Calculated properties

compound & symmetry & functional & electronic DOS at the Fermi energy [per eV per atom] \\
\hline
AgW$_6$Te$_6$ & C2/m & r2SCAN+rVV10 & 0.24 \\
Pd6Cu2In & C2/m & DFT (r2SCAN) & 0.56 \\
BaMg$_6$ & Pnma & DFT (r2SCAN) & 0.45 \\
LaPtPO & P4/nmm & DFT (r2SCAN) & 0.32 \\
Ir$_4$InSn$_6$ & I-42m & DFT (r2SCAN) & 0.28 \\
LaMnC & P4/nmm & r2SCAN+rVV10 & 0.65 \\
Pd$_9$PtAu$_2$ & P4/mmm & DFT (r2SCAN) & 1.26 \\
Ta3Nb3Rh2 & R32 & DFT (r2SCAN) & 0.45 \\